DFT results

At the DD-r2SCANH level, a substitutional Ag impurity at the Hg site (AgHg) in tetragonal Na₂HgSnSe₄ (I4̄) (substituted fraction x = 1/4) shows a theoretical HOMO-LUMO gap of 1.194 eV, a net spin magnetization integrated over the cell of 1 μ_B and a maximum local spin moment of 0.217 μ_B. At the DFT (PBEsol) level, orthorhombic LaCdGa₃ (F222) (remark: doubtful: it relaxed to a cell whose proportions differ from the given one's by over 8%) shows a volume per atom of 21 Å³ per atom. According to DFT (PBEsol), a (11-20) film of RbMgCrBr₆ (with a thickness of about 10 Å) has a net magnetic moment μ of 0.3 Bohr magnetons per atom. According to HSE06 hybrid DFT, Gd substituting for Sc in delafossite ScCuO2 (R-3m) (1 in 7) has a net spin magnetization integrated over the cell of 7 μ_B and a maximum local spin moment of 6.920 μ_B. At the r2SCAN meta-GGA level, a neutral Te vacancy defect (VTe) in tetragonal In₂AlTe₄ (I4̄2m) (28-atom cell, μi = μi(pure element)) shows a defect formation enthalpy ΔHf of 1.0 eV. At the r2SCAN+rVV10 level, a substitutional Hf impurity at the Bi site (HfBi) in a sheet of NiBi₂F₈ (substituted fraction x = 1/6) (remark: not the ground state) shows a CBM depth below vacuum of 4.2 eV. At the DFT (PBEsol) level, a neutral Pd vacancy in Zr2Pt3PdSi4 (P-4m2) (40-atom cell, from the pure elements) shows a defect formation enthalpy ΔHf of 1.4 eV. According to DFT (PBEsol), orthorhombic Hf₅In₃ (Cmmm) has a density of states within about 0.4 eV of the Fermi energy of 0.799 states/eV per atom. At the DFT (PBEsol) level, orthorhombic Au₃Sb (Pmmn) (remark: doubtful: the k-mesh, or the interpolation on it, may be too coarse) shows a lattice parameter along the a axis of 4.532 Å, a b of 5.856 Å and a c-axis length of 5.813 Å. According to rev-vdW-DF2, the (100) surface of tetragonal Y₂Ag₂Sn (P4/mbm) (15.2-Å-thick slab) (remark: doubtful: it includes the strain energy of another functional's geometry) has a surface energy γ of 1.2 J/m². At the v2-sregTM level, Mg2Y3Sc (P4/mmm) shows a density of states within about 0.2 eV of the Fermi energy of 1.454 states/eV per atom. At the HSE06 hybrid DFT level, monoclinic AuAsO₄ (C2/c) (remark: doubtful) shows a CBM effective mass of 1.98 mₑ. According to DFT-LDA, a substitutional Au impurity at the Cu site (AuCu) (next to 8 Cu and 4 Rh) in triclinic Rh₂Cu₅ (P1̄) (substituted fraction x = 1/20) has a density of states within about 0.4 eV of the Fermi energy of 0.981 states/eV per atom. At the r2SCAN+SOC level, orthorhombic HfTiNbSi₆ (Imm2) shows a density of states within about 0.2 eV of the Fermi energy of 0.494 states/eV per atom. According to PBEsol+DMFT, rhombohedral Co₂NiCu (R3m) has a long-time d-shell moment in the paramagnet (maximum over sites) of 0.772 μ_B, a maximum short-time (τ = 0) d-shell moment of 1.606 μ_B and a m*/m_band of 2.131. According to HSE06 hybrid DFT, the (100) surface of tetragonal Y₂Au₂Bi (P4/mbm) (7.9-Å-thick slab) has a density of states within about 0.2 eV of the Fermi energy of 0.632 states/eV per atom.